Calculated properties

Q: What does PBE give for a (100)-oriented Bi₂O₂Se surface (No. 139) (thickness t = 7.7 Å)?
A: The surface energy is 0.5 J m-2.

Q: What does r²SCAN give for a (100)-oriented CoPdNiSi₆ surface (No. 44) (thickness t = 3.8 Å)?
A: The surface energy is 1.4 J m-2.